Calculated properties

| formula | symmetry | theory | static k value |
|---|---|---|---|
| ordered LiBr0.25Cl0.75 | Pm-3m | DFT-PBEsol | 15.0 |